Computed values

* LiNiAl2 (Fm-3m), at p = 8 GPa: WC mean density of states in a window of roughly ±0.2 eV centred on EF 0.238 states/eV per atom, average Fermi velocity 9.469 10⁵ m/s
* CdI2-type SnSe2, biaxial ε∥ = +1%, (0001) plane: DFT-LDA strain energy 1.724 meV per atom, mean in-plane normal stress in the tension-positive convention 1.091 GPa